Computed values

| crystal | space group | system | method | remark | result |
|---|---|---|---|---|---|
| rhombohedral TiPt2S3Se3 | R3 | - | B1WC | - | computed band gap Eg 1.6 eV |
| triclinic C14H12O8S4 | P-1 | under uniaxial strain of +1.2% in the [100] direction | DFT-LDA | - | harmonic mean of the directional hole effective masses 2.211 mₑ |
| tetragonal MoCoPd2 | P4/mmm | - | MACE-MPA-0 (machine-learned potential) | - | enthalpy of formation 0.1 eV/atom |
| monoclinic Ti2NbMoC3 | Cm | - | DFT (PBEsol) | - | theoretical density 6.661 g/cm^3; average nearest-neighbor distance ⟨dNN⟩ 2.096 Å; unit-cell edge length a 10.02 Å; b lattice parameter 3.061 Å; lattice constant c 5.296 Å; conventional unit cell angle β 100.4 degrees |
| Li2Ta2SeTe3 | P3m1 | at 4 GPa | hybrid DFT (HSE06) | - | volume 20 Å3/atom |
| BiSF | P63mc | - | rSCAN | doubtful: it includes the strain energy of another functional's geometry | enthalpy of formation -1.4 eV/atom |
| trigonal Al4NP2As | P3m1 | - | DFT (r2SCAN) | - | enthalpy of formation -0.7 eV/atom |
| LaIrC2 | P41 | - | DFT (PBEsol) | - | volume 15 Å3/atom |
| SNF | P-421c | - | r2SCANh | - | strong-absorption onset (α = 10 μm⁻¹) 5.360 eV; reflectance R at λ = 589 nm 9.327 %; index of refraction n for 589 nm light 1.879; Im(ñ) at 589 nm 0.000; index of refraction n for 193 nm light 1.972; Im(ñ) at 193 nm 1.100 |
| CaCrRh2 | P4/mmm | at 12 GPa | hybrid DFT (HSE06) | - | magnetic moment 0.7 μB/atom |
| monoclinic W4Ge3Si5 | Cm | +3.6% biaxial strain parallel to (010) | DFT-LDA | - | computed band gap Eg 0.0 eV |
| orthorhombic TaCrIrNi | Pmmm | - | DFT (PBEsol) | - | enthalpy of formation -0.3 eV/atom |
| rhombohedral LiNbSe3 | R-3 | - | DFT (PBEsol) | - | volume 21 Å3/atom |
| Ca2HfNbSe6 | P4/mmm | - | DFT (r2SCAN) | - | near-Fermi-level density of states (DOS, window half-width ≈ 0.2 eV) 0.312 states/eV per atom |
| rhombohedral KRuO3 | R-3 | +1.5% biaxial strain parallel to (0001) | OFR2 | doubtful: the average over energy may be far from the value at the Fermi level itself, and can even change the other way | near-Fermi-level density of states (DOS, window half-width ≈ 0.2 eV) 0.492 states/eV per atom |
| tetragonal Hf8NiCo3 | P4/mmm | +1.5% biaxial strain parallel to (001) | DFT (r2SCAN) | - | unit-cell edge length a 3.215 Å; lattice constant c 20.88 Å; theoretical density 12.80 g/cm^3; average nearest-neighbor distance ⟨dNN⟩ 2.766 Å; shortest Hf–X distance (X in the first shell) 2.756 Å; distance from hafnium to the furthest atom in its first coordination sphere 3.215 Å |